Computed values

| compound | space group | system | functional | remark | result |
|---|---|---|---|---|---|
| Tl4HgTe3 | Iba2 | - | r²SCAN+rVV10 | - | net magnetic moment μ 0.00 μ_B/atom |
| RbLu2F7 | C2/c | - | r2SCAN | - | mass per unit volume 5.99 g/cc; cohesive energy (E_coh) 5.65 eV/atom |
| potassium hexafluoroniobate | Fm-3m | - | DD-r²SCANH with spin-orbit coupling | - | bandgap difference (lowest direct − fundamental, DD-r2SCANH) 0.00 eV |
| Mg3SiS4I2 | C2 | - | r2SCAN | - | mass per unit volume 2.95 g/cc; cohesive energy (E_coh) 3.60 eV/atom |
| CeOsGa | P4/nmm | nonmagnetic calculation | r2SCAN | - | formation energy per atom -0.42 eV/atom |
| perovskite YRuO3 | - | - | r²SCAN+rVV10 | - | formation energy per atom -2.50 eV/atom |
| VCoNi2 | Cmcm | nonmagnetic calculation | r2SCAN | - | formation energy per atom -0.13 eV/atom |
| Mn6B2H | I4/mcm | - | r2SCAN | - | average volume per atom 10.3 Å³ per atom |
| NiCoTc2O6 | R-3 | - | r²SCAN+rVV10 | - | mass per unit volume 6.54 g/cc; cohesive energy (E_coh) 5.51 eV/atom |
| GdTi3Te6 | R-3 | - | r²SCAN+rVV10 | - | maximum local moment m_max 7.10 Bohr magnetons; μ_0M_s 0.40 T; magnitude of the spin polarization at the Fermi level 100 %; lowest energy among non-FM spin configurations, referenced to FM 15 meV per magnetic atom |
| Pr4Mn3GeO12 | P-1 | - | r²SCAN+U | - | mass per unit volume 6.77 g/cc |
| Mn8Co3Pt5 | Pm-3m | - | r2SCAN | - | mass per unit volume 11.90 g/cc; cohesive energy (E_coh) 4.77 eV/atom; N(EF) 0.18 per eV per atom |
| CaPt(BO3)2 | R-3 | - | HSE06 | - | calculated bandgap 4.10 eV |
| Y2Mn2O5N | Pmn2_1 | - | r2SCAN | - | average volume per atom 10.8 Å³ per atom |
| Na2TaSbO6 | R-3 | - | HSE06 | - | net magnetic moment μ 0.00 μ_B/atom |
| Cr2V3I12 | C2/m | transition: Curie | r²SCAN+rVV10 fit to orders, Monte Carlo | - | Curie point from a fit to magnetic orderings 52 K |
| MgZnP4 | Pc | - | r²SCANh | - | net magnetic moment μ 0.00 μ_B/atom |
| La2Mn2Ge3Si | I-4m2 | - | r2SCAN | - | net magnetic moment μ 0.04 μ_B/atom |
| Sr2Ni2GeN | Immm | - | r2SCAN | the magnetic order is undecided | maximum local moment m_max 0.35 Bohr magnetons; μ_0M_s 0.11 T; magnitude of the spin polarization at the Fermi level 47 %; lowest energy among non-FM spin configurations, referenced to FM 2 meV per magnetic atom |
| Ac2O2S | P-3m1 | - | r2SCAN | - | formation energy per atom -3.41 eV/atom |
| YZn3N3 | R3m | - | HSE06 | - | average volume per atom 12.3 Å³ per atom |
| potassium disulfide | P-62m | - | HSEsol | - | net magnetic moment μ 0.00 μ_B/atom |
| Sr2TiReO6 | I4/m | - | r2SCAN | - | formation energy with respect to competing phases 16 meV atom⁻¹ |
| TaCrGe | P-62m | nonmagnetic calculation | r2SCAN | - | formation energy per atom -0.18 eV/atom |
| LiMnTe2 | I4_1/amd | - | r2SCAN | - | maximum local moment m_max 4.14 Bohr magnetons; μ_0M_s 0.48 T; magnitude of the spin polarization at the Fermi level 100 %; lowest energy among non-FM spin configurations, referenced to FM 37.1 meV per magnetic atom |
| BaPdGe | P213 | - | r2SCAN | - | formation energy per atom -0.82 eV/atom |
| NiCrVO6 | Cm | - | r²SCAN+U | - | formation energy per atom -1.85 eV/atom |
| Li3TlHg2Te4 | I-4m2 | - | r2SCAN | - | average volume per atom 29.4 Å³ per atom |
| LuNi4PbB | F-43m | - | r2SCAN | - | formation energy per atom -0.03 eV/atom |
| KNaIrO4 | C2/c | - | r²SCAN+rVV10 | - | maximum local moment m_max 1.03 Bohr magnetons; μ_0M_s 0.34 T |
| Sc2MgPt2 | P4/mbm | - | r2SCAN | - | formation energy per atom -1.08 eV/atom |
| Gd2Bi4O9 | P4_2/mcm | - | r2SCAN | - | formation energy per atom -2.06 eV/atom |